Calculations on a Bi2Sb(110) slab (space group I4/mmm) with r2SCAN+rVV10 yield a work function of 4.06 eV.

Calculations on TaSn3Nd3PbO14 (space group P3121) with HSE06 (remark: 4f levels left out) yield a calculated band gap of 3.69 eV.

With r2SCAN+U, we obtain for NbAlMnO5 (space group P-1) a lowest optical vibration at Γ of -57 cm⁻¹.

Calculations on β1-ZnNi with r²SCAN yield a phonon-limited resistivity at 300 K along the best direction in r2SCAN of 2.55 μΩ cm, a ratio of the highest to the lowest resistivity by direction in r2SCAN of 1.95, a phonon-limited resistivity at 77 K by Ziman's formula in r2SCAN of 0.59 μΩ cm, a rise of the phonon-limited resistivity with temperature at 300 K in r2SCAN of 0.361 % per K, a Drude lifetime of the electrons at 300 K in r2SCAN of 31.0 fs and a plasma energy in r2SCAN of 6.47 eV.

Calculations on Ga8CuSc2 (space group P4/mmm) with r²SCAN yield a volume of 16.7 Å³ per atom.

Calculations on CuLiSb (space group F-43m) with r²SCAN yield a net moment of 0.00 μB per atom.

With r²SCAN, we obtain for MgAg2Te2 (space group P42/nmc) an electronic permittivity by r2SCAN of 7.84.

Calculations on YCa3O4 (space group Pm-3m) with r2SCAN, from the optical spectrum yield a plasma energy of the free electrons of 4.13 eV.